DFT results

| formula | system | method | remark | result |
|---|---|---|---|---|
| bare Ge(100), with buckled dimers (p(2×2)) | Hf atom (bonded to 4 N, and to 2 Ge of the surface) of intact adsorbed Hf(NMe2)4, coverage 0.78 per nm² | r²SCAN+rVV10 | - | shortest bond length Hf-N 2.03 Å; longest bond length Hf-N 2.33 Å; shortest bond length Hf-Ge (to the surface) 3.10 Å; longest bond length Hf-Ge (to the surface) 3.12 Å; height above the adsorbate-free surface's top heavy atom 1.9 Å |
| clean monoclinic HfO2(001) slab | Hf atom (bonded to 4 N, and to 2 O of the surface) of intact adsorbed Hf(NMe2)4, coverage 0.95 per nm² | r²SCAN+rVV10 | the surface is metastable, as it has a lower form; partly dissociated, with a bond stretched by over 18%; includes a rearrangement of the slab | shortest bond length Hf-N 2.06 Å; longest bond length Hf-N 2.42 Å; shortest bond length Hf-O (to the surface) 2.17 Å; longest bond length Hf-O (to the surface) 2.21 Å; height above the adsorbate-free surface's top heavy atom 1.7 Å |